Computed values

When Al4TeSeS2 (space group P3m1) (at 6 GPa) is calculated with LDA, the lowest optical-branch frequency at the BZ center (negative for an imaginary mode) is 42.16 cm-1.